| formula | symmetry | case | method | remark | result |
|---|---|---|---|---|---|
| TiRh<sub>2</sub> | - | slab cut parallel to the (010) plane, t ≈ 12 Å, outermost Ti atoms replaced with Hf | HSE03 | - | average DOS within approximately ±0.2 eV of the Fermi level 0.584 states/eV per atom |
| Ca4AuSnN2 | Amm2 | (110) surface, 4.3 Å film | PBEsol | - | average DOS within approximately ±0.2 eV of the Fermi level 0.502 states/eV per atom |
| (100) WTiSiGe<sub>3</sub> surface | C2 | film 10.5 angstroms in thickness | MGGAC | - | average DOS within approximately ±0.2 eV of the Fermi level 0.436 states/eV per atom |
| (11-20) Ag<sub>3</sub>Cu<sub>2</sub>Al<sub>2</sub> surface | R3m | film 4.2 angstroms in thickness | r2SCAN | - | average DOS within approximately ±0.2 eV of the Fermi level 0.458 states/eV per atom |
| (110) Pt<sub>3</sub>PdNi<sub>4</sub> surface | P4mm | film 5.7 angstroms in thickness | HSE06 | doubtful: the cells may be in different spin or electronic states, so their differences needn't come from the stated change | average DOS within approximately ±0.2 eV of the Fermi level 0.304 states/eV per atom; spin polarization P close to the Fermi level -34.06 %; largest local magnetic moment (spin contribution) 1.406 μB |
| TaSn<sub>3</sub>S<sub>4</sub>Se<sub>4</sub> | Pm | atomically thin sheet, thickness of 2 layers | HSE06+D3(BJ) | doubtful | average DOS within approximately ±0.2 eV of the Fermi level 0.183 states/eV per atom |
| (001) Hf<sub>2</sub>ZnC surface | Cmcm | film 6.7 angstroms in thickness | PBEsol | - | average DOS within approximately ±0.2 eV of the Fermi level 0.460 states/eV per atom |
| Au5Sn | R32 | (10-10) surface, 8.8 Å film | PBEsol | - | average DOS within approximately ±0.2 eV of the Fermi level 0.292 states/eV per atom |
| (001) TiAgIn surface | C2/m | film 9.6 angstroms in thickness | HSE06 | doubtful: a label or description may not fit the structure that was computed | average DOS within approximately ±0.2 eV of the Fermi level 0.396 states/eV per atom; spin polarization P close to the Fermi level 5.43 %; largest local magnetic moment (spin contribution) 1.576 μB |
| TiAg<sub>2</sub>Al | - | slab cut parallel to the (110) plane, with a thickness of about 8 Å | rMS-RPBEl | doubtful | average DOS within approximately ±0.2 eV of the Fermi level 0.637 states/eV per atom; spin polarization P close to the Fermi level 26.62 % |
| (110) V<sub>5</sub>MoMn<sub>4</sub> surface | P4/mmm | film 8.1 angstroms in thickness | HSE06 | - | average DOS within approximately ±0.2 eV of the Fermi level 0.517 states/eV per atom |
| (001) ScHfZr<sub>2</sub> surface | Pnma | film 6.4 angstroms in thickness | HSE06 | - | average DOS within approximately ±0.2 eV of the Fermi level 0.821 states/eV per atom |